DFT results

According to r²SCAN+rVV10, the reaction O-W(NtBu)2(NMe2)* + O3 → O-W(NtBu)2(NMeCH2-OOOH)* (oxidant's insertion; following O-H* + W(NtBu)2(NMe2)2 → O-W(NtBu)2(NMe2)* + HNMe2; the grafted W is bonded to one O of the surface) on α-cristobalite SiO2(101) with 4.9 single silanols per nm² (1.63 nm² cell) has a Bader charge of reacting C (TS) of 0.35 e and a Bader charge of reacting H (TS) of 0.33 e.